Computed values

aqueous-phase reaction of OH⁻ with Si(SiH₃)(OH)₂-SiH₃ (Si cluster model) that breaks the Si-Si bond, explicit solvation by 6 further H2O, 1 mol dm⁻³ etchant, by an associative mechanism; PBE0-D3(BJ)/SMD//B3LYP-D4 (remark: this method missed its lab check); G(reactant complex) − G(separated reactants) at 25 °C: -28.8 kJ/mol; Gibbs activation energy ΔG‡ of TS1 measured from the separate reactants (2 H transfers with formation of the Si-O bond, 25 °C): 30.9 kJ/mol; relative Gibbs energy of intermediate 1 (adduct, 25 °C, separated reactants = 0): 8.9 kJ/mol; Gibbs free energy ΔG at 25 °C of the second transition state, in which the Si–Si bond breaks, referenced to infinitely separated reactants: 13.2 kJ/mol; free energy of intermediate 2, with the bond cleaved and a new group on the centre, relative to the isolated reactants at 25 °C: -16.5 kJ/mol; G(TS3, H transfer) − G(isolated reactants) at 25 °C: -15.7 kJ/mol
wurtzite gallium nitride [P6₃mc], pair made of iron replacing gallium and lithium replacing gallium (FeGa–LiGa), charge +1, spin 3, about Cs symmetry, nucleus: Ga with 4 N at 1.93 to 1.96 Å, 3.2 Å from the atom with the most spin, mean of 2 alike, the lower in isotropic coupling's size of 2 such; DD-PBE0 on HSE06 geometries (remark: may be spin-contaminated); ⁶⁹Ga quadrupole coupling constant: 13.9 MHz; N↑ − N↓ in the atom's Voronoi cell: 0.007 electrons
Cl diffusion along the coincidence interface of Cu(111) with bcc Ta(110), coincidence lattice with 14:10 surface cells, θ = 10.2°, ε(Ta) = 3.1%, -2.7%; DFT (PBEsol) (remark: the same calculation in r2SCAN missed its lab check; an idealized interface); ΔE for moving the solute from its most stable bulk Cu site to the segregation site (negative = downhill): -1.28 eV
the reaction Al(CH3)I2* → Al(CH3)I* + I* on Mo(110); optB88-vdW//rev-vdW-DF2 (remark: the same calculation in rev-vdW-DF2 missed its lab check; a bond is so stretched that an adsorbate may be little more than its pieces; a pose with a barely broken bond is lower); activation energy from the adsorbed reactant: 0.12 eV